tetragonal Rb₂GeH₅F (space group I4mm, No. 107) by r2SCAN -> stiffness matrix element C13 11.64 GPa, stiffness matrix element C33 26.33 GPa, stiffness matrix element C44 9.33 GPa, Poisson's ratio ν_H in the Hill approximation 0.287, longitudinal sound velocity v_l (polycrystalline) 3.149 km/s, speed of sound (shear waves, polycrystal) 1.722 km/s